Computed values

compound	space group	case	theory	remark	calculated energy separation between the highest filled and lowest empty states [eV]
Sn3TiS8	P-3m1, No. 164	Sb on the S site (site 3 of 4), 1 in 24	TASK	doubtful: the moment doesn't fit the electron count, so bands are partly filled on this k-mesh	0.000